Calculated properties

## beta-SiC, Y substitutional on Si, q = +1, S = 2/2, without phonon–carrier scattering, n_def = 1×10²⁰ cm⁻³
r2SCAN + T-matrix and Boltzmann transport results
remark: this method missed its lab check on dopants that give free carriers; the defect's scattering is probably a little low; leaves out scattering by the defect's spin or reorientation; may not be converged in the phonon mesh
lattice thermal conductivity at 300 K (with only the defect's force-constant change): 195 W/(m K)